First-principles data

amorphous In-Ga-O with In:Ga = 2:1, H atom (neighbours Ga at 1.55 Å (which has 3 O); nearest O at 2.70 and 2.78 Å) at an O vacancy holding one H (charge +1; as H on metal; the missing O was bonded to 2 In and 2 Ga; nearest metals Ga at 1.8 Å, Ga at 2.6 Å, In at 2.7 Å, Ga at 3.5 Å and Ga at 3.5 Å); DFT-r2SCAN (remark: such values missed their lab check, which had only other elements; a learned potential made the glass; includes a lasting rearrangement of the glass); ²H quadrupole coupling C_Q (eQV_zz/h) 0.079 MHz; η_Q 0.05